Computed values

At the r2SCAN+rVV10 level, one H2 molecule in a-Y2Si2O7 (at rest in the deepest energy well of a single cell, centered 2.52 Å from the closest atom of the undisturbed matrix, with a closest contact of 2.38 Å between H and O) (remark: a learned potential made the glass) shows a Bader charge of the molecule of 0.00 e, a bond length in the molecule of 0.751 Å, a largest displacement of an atom of the glass of 0.10 Å and a strain energy of the glass of 0.03 eV.
At the r2SCAN+rVV10 level, one triplet O2 molecule in a-SnO2 (at one cell's bottleneck, in a ring of 5 Sn and 5 O atoms, centred 1.64 Å from the nearest atom of the undisturbed glass, closest contact O to O 2.04 Å, at the transition state) (remark: a learned potential made the glass; the search can miss sites where the gas takes an electron or reacts; the gas is partly an ion, which semilocal DFT favours; some of the gas's spin passes to the glass; a lower path may be missing) shows a Bader charge of the molecule of -0.50 e, a share of the free molecule's spin that stays on it of 0.70, a bond length in the molecule of 1.310 Å, a largest displacement of an atom of the glass of 0.48 Å and a strain energy of the glass of 1.38 eV.
At the r2SCAN+rVV10 level, one H2 molecule in a-MgAl2O4 (at one cell's bottleneck, in a ring of 4 Al and 4 O atoms, centred 1.66 Å from the nearest atom of the undisturbed glass, closest contact H to O 1.93 Å, at the transition state) (remark: a learned potential made the glass; bonds of the glass change; a lower path may be missing) shows a Bader charge of the molecule of -0.05 e, a bond length in the molecule of 0.738 Å, a largest displacement of an atom of the glass of 0.60 Å and a strain energy of the glass of 0.53 eV.
According to r2SCAN+rVV10, one H2O molecule in a-GeS2 (at rest in the deepest energy well of a single cell, centered 1.95 Å from the closest atom of the undisturbed matrix, with a closest contact of 1.94 Å between O and Ge) (remark: a learned potential made the glass; bonds of the glass change) has a Bader charge of the molecule of -0.01 e, a longest bond length in the molecule of 1.019 Å, a largest displacement of an atom of the glass of 1.08 Å, a strain energy of the glass of 0.80 eV and a strain energy that stays once the gas is removed of 0.42 eV.
At the r2SCAN+rVV10 level, one triplet O2 molecule in a-ZrO2 (at rest in the deepest energy well of a single cell, centered 1.36 Å from the closest atom of the undisturbed matrix, with a closest contact of 2.32 Å between O and Zr) (remark: a learned potential made the glass; bonds of the glass change; the search can miss sites where the gas takes an electron or reacts; the gas is partly an ion, which semilocal DFT favours; some of the gas's spin passes to the glass) shows a Bader charge of the molecule of -0.83 e, a share of the free molecule's spin that stays on it of 0.47, a bond length in the molecule of 1.334 Å, a largest displacement of an atom of the glass of 1.72 Å, a strain energy of the glass of 3.00 eV and a strain energy that stays once the gas is removed of 0.16 eV.
At the r2SCAN+rVV10 level, one triplet O2 molecule in a-Nb2O5 (at one cell's bottleneck, in a ring of 6 Nb and 6 O atoms, centred 2.33 Å from the nearest atom of the undisturbed glass, closest contact O to O 2.57 Å, at the transition state) (remark: a learned potential made the glass; bonds of the glass change; the search can miss sites where the gas takes an electron or reacts) shows a Bader charge of the molecule of -0.05 e, a share of the free molecule's spin that stays on it of 0.98, a bond length in the molecule of 1.229 Å, a largest displacement of an atom of the glass of 0.74 Å and a strain energy of the glass of 0.23 eV.
At the r2SCAN+rVV10 level, one N2 molecule in a-Na2Si2O5 (at one cell's bottleneck, in a ring of 4 Na, 3 Si and 7 O atoms, centred 1.28 Å from the nearest atom of the undisturbed glass, closest contact N to Na 2.48 Å, at the transition state) (remark: a learned potential made the glass; bonds of the glass change; a lower path may be missing) shows a Bader charge of the molecule of -0.07 e, a bond length in the molecule of 1.113 Å, a largest displacement of an atom of the glass of 2.18 Å and a strain energy of the glass of 1.18 eV.
At the r2SCAN+rVV10 level, one CO molecule in a-TiSi2O6 (at one cell's bottleneck, in a ring of 1 Ti, 7 Si and 8 O atoms, centred 1.7 Å from the nearest atom of the undisturbed glass, closest contact O to O 2.58 Å, at the transition state) (remark: a learned potential made the glass) shows a Bader charge of the molecule of -0.03 e, a bond length in the molecule of 1.139 Å, a largest displacement of an atom of the glass of 1.03 Å and a strain energy of the glass of 0.36 eV.
At the r2SCAN+rVV10 level, one H2 molecule in a-GeO2 (at rest in the deepest energy well of a single cell, centered 2.72 Å from the closest atom of the undisturbed matrix, with a closest contact of 2.52 Å between H and O) (remark: a learned potential made the glass) shows a Bader charge of the molecule of 0.01 e, a bond length in the molecule of 0.750 Å, a largest displacement of an atom of the glass of 0.08 Å and a strain energy of the glass of 0.01 eV.
According to r2SCAN+rVV10, one H2O molecule in a-ZrSiO4 (at rest in the deepest energy well of a single cell, centered 2.42 Å from the closest atom of the undisturbed matrix, with a closest contact of 1.60 Å between H and O) (remark: a learned potential made the glass; bonds of the glass change; for the intact gas, which may also react with the glass) has a Bader charge of the molecule of 0.01 e, a longest bond length in the molecule of 1.007 Å, a largest displacement of an atom of the glass of 0.71 Å, a strain energy of the glass of 0.58 eV and a strain energy that stays once the gas is removed of 0.04 eV.
According to r2SCAN+rVV10, one H2 molecule in a-HfAl2O5 (at one cell's bottleneck, in a ring of 4 Al, 2 Hf and 6 O atoms, centred 1.5 Å from the nearest atom of the undisturbed glass, closest contact H to O 2.08 Å, at the transition state) (remark: a learned potential made the glass; for the intact gas, which may also react with the glass) has a Bader charge of the molecule of -0.03 e, a bond length in the molecule of 0.739 Å, a largest displacement of an atom of the glass of 0.65 Å and a strain energy of the glass of 0.65 eV.
At the r2SCAN+rVV10 level, one CO molecule in a-As2Se3 (at rest in the deepest energy well of a single cell, centered 3.2 Å from the closest atom of the undisturbed matrix, with a closest contact of 3.23 Å between O and As) (remark: a learned potential made the glass) shows a Bader charge of the molecule of -0.08 e, a bond length in the molecule of 1.140 Å, a largest displacement of an atom of the glass of 0.73 Å and a strain energy of the glass of 0.04 eV.